Computed values

When the reactant complex of the gas-phase ligand exchange Ti(CH3)Cl3 + SiH3N(CH3)2 → Ti(N(CH3)2)Cl3 + SiH3CH3 (singlet) is calculated with ωB97X-D3(BJ), the d(Ti–C) for the bond broken by the reaction is 2.05 Å, the MBO of the Ti–C bond that breaks in the reaction is 1.18, the d(Si–N) for the bond broken by the reaction is 1.80 Å, the MBO of the Si–N bond that breaks in the reaction is 0.84, the Ti-N bond distance (bond that forms during the reaction) is 2.32 Å and the Ti-N Mayer bond order (bond formed by the reaction) is 0.35.

We ran ωB97X-D3(BJ) on the gas-phase protolysis Ti(N(CH3)2)3Cp + HI → Ti(N(CH3)2)3I + CpH and found that its reacting Ti-C bond length in reactant 1 is 2.39 Å, its Mayer bond order of the reacting Ti-C bond in the first reactant is 1.74, its net charge on the Ti atom in reactant 1 by Hirshfeld partitioning is 0.44 e, its bond distance d(H–I) (reactant 2, reacting bond) is 1.61 Å and its BO_Mayer(H–I) of the reacting bond in reactant 2 is 0.99.

When the Ti_Rh-C_i pair in cubic Rh (Fm-3m) (108-atom host supercell) is calculated with r²SCAN, the pair separation r(Ti–C) for the most stable structure identified is 3.36 Å.